Simulation summary

Within the study of a defect (r²SCAN, against HSE06's band edges), the H interstitial in β-Li3VO4 is found to have an E_form (mid-gap Fermi level, growth conditions favoring the defect) of 0.85 eV.
Within r²SCAN, Mg2ZnN2 [#73] is found to have an Eb (hydrogenic donor) of 17.1 meV, an effective Bohr radius of a hydrogenic donor of 33.8 Å and an effective static dielectric constant seen by a point charge of 12.5.